r2SCAN meta-GGA gives the (Ti_Si + Vac_Si) complex in 4H-carborundum in P6₃mc, #186 (lowest-energy configuration for each charge state) (remark: not checked against measurements) a transition level ε(3−/2−) measured from the VBM of 2.35 eV, a dε(-2/-3)/dP, referenced to the VBM of 2 meV/GPa and a pressure coefficient of the depth of the (-2/-3) charge transition level below the conduction band edge of 0 meV/GPa.
HSE06 hybrid DFT predicts that In on Zr's site in monoclinic ZrO2 in P21/c (remark: the host's gap may be too narrow; not checked against measurements) has a transition level ε(−/+) measured from the VBM of 0.95 eV and a transition level ε(−/+) measured down from the CBM of 4.33 eV.
DD-r2SCAN predicts that the (Ge_Ga + N_O) complex in beta-gallium sesquioxide in C2/m, #12 (lowest-energy configuration for each charge state) (remark: the pair may not be bound; its two charges lie on unlike sites or axes; not checked against measurements) has a transition level ε(+/2+) measured from the VBM of 1.41 eV, a dε(+2/+1)/dP, referenced to the VBM of -4 meV/GPa and a pressure coefficient of the depth of the (+2/+1) charge transition level below the conduction band edge of 49 meV/GPa.
r2SCAN meta-GGA gives the (Zr_Si + Vac_Si) complex in alpha-quartz silicon(IV) oxide (spin magnetic moments of 0 and 1 μB in charge states -2 and -3, respectively, metastable in charge state -2) (remark: it has rearranged away from the named sites; the same atoms are lower as another defect; one charge is never the lowest (negative U); an unsure charge correction; this method missed its lab check) a transition level ε(3−/2−) measured from the VBM of 3.60 eV and a transition level ε(3−/2−) measured down from the CBM of 3.01 eV.
HSE06 hybrid DFT predicts that the (Ta_Hf + Hᵢ) complex in ordered Hf₀.₅Zr₀.₅O₂ in Pc, #7 (ordered phase of the alloy, minimum-energy defect configuration at each q) (remark: not checked against measurements) has a transition level ε(2−/−) measured from the VBM of 4.93 eV, a dε(-1/-2)/dP, referenced to the VBM of 15 meV/GPa and a pressure coefficient of the depth of the (-1/-2) charge transition level below the conduction band edge of -5 meV/GPa.
HSE06 hybrid DFT predicts that W_B in Al₇BN₈ in Cm, #8 (chemically ordered alloy) (remark: spin-orbit coupling matters here, and is left out; not converged with the cell's size; less sure for a partly filled d or f shell; a charge may not be stable; the carriers may be the host's own; the host's gap may be too narrow) has a transition level ε(3−/−) measured from the VBM of 4.97 eV and a transition level ε(3−/−) measured down from the CBM of 0.07 eV.
DD-RSH-CAM predicts that Bi_S in sphalerite (zinc monosulfide) (remark: spin-orbit coupling matters here, and is left out; this method missed its lab check) has an acceptor ionization energy (−/0) of 2.25 eV and a transition level ε(−/0) measured down from the CBM of 1.85 eV.
HISS gives the (Pt_Si + Liᵢ) complex in c-elemental silicon (total magnetization (μB): 0 for q = +1, 1 for q = 0) (remark: the spin is unsure; this method missed its lab check) a transition level ε(0/+) measured from the VBM of 0.62 eV and a donor ionization energy (0/+) of 0.80 eV.